* CaRhZn$_2$Ga (Imm2): r²SCAN electric field gradient (EFG) V$_{zz}$ at gallium nuclei 4.33 ×10²¹ V/m², EFG asymmetry (Ga) 0.26, magnitude of the Ga quadrupole coupling constant 17.9 MHz, max. NQR freq. (Ga) 9.04 MHz